[DFT-PBEsol] MoW [Cmmm], (100)-oriented surface, 7.9 Å film: surface energy = 4.06 J/m²
[DFT (LDA)] Zn2SSe [P3m1], (11-20)-oriented surface, 9.6 Å film: surface energy = 0.54 J/m²
[DFT-PBE] ZrTiO4 [P21], (100) surface, 9.7 Å film (remark: doubtful: it includes the strain energy of another functional's geometry): surface energy = 1.24 J/m²
[DFT (LDA)] NiPtSi [F-43m], (110)-oriented surface, 7.8 Å film (remark: doubtful: it includes the strain energy of another functional's geometry): surface energy = 2.07 J/m²
[DFT-PBEsol] cesium hexafluorobismuthate (CsBiF6) [R-3], (11-20)-oriented surface, 8.0 Å film: surface energy = 0.07 J/m²
[PET-OMAD-S (machine-learned potential)] B1 yttrium nitride, (110)-oriented surface, 5.1 Å film: surface energy = 2.65 J/m²
[DFT-PBEsol] BiBaNa [P-62m], (10-10)-oriented surface, 22.3 Å film: surface energy = 0.56 J/m²
[DFT-PBE] beta-cobalt, (110)-oriented surface, 8.6 Å film (remark: doubtful: it includes the strain energy of another functional's geometry): surface energy = 2.49 J/m² [observed: Co (Fm-3m): mean surface energy = 2.282 J/m² (high temperature, near melting point)]
[DFT-r2SCAN] B1 magnesium oxide, (001)-oriented surface, 12.5 Å film: surface energy = 1.10 J/m² [observed: surface energy = 1.15 J/m² (rock-salt, (001) face)]
[DFT-PBEsol] CaSrO2 [P-6m2], (11-20)-oriented surface, 5.1 Å film: surface energy = 1.22 J/m²
[EAM (force field)] AlCo2Fe3 [P4/mmm], (110)-oriented surface, 7.9 Å film: surface energy = 1.63 J/m²
[PET-OMAD-S (machine-learned potential)] TaNbP2 [Pmm2], (110) surface, 3.5 Å film: surface energy = 2.42 J/m²